Formula	Symmetry	Functional	Mean atomic volume [Å^3/atom]
Zn$_{2}$Sc	P$\bar{3}$m1	r²SCAN	16.7
HgLi$_{2}$SiS$_{2}$Se$_{2}$	Fmm2	r²SCAN	22.3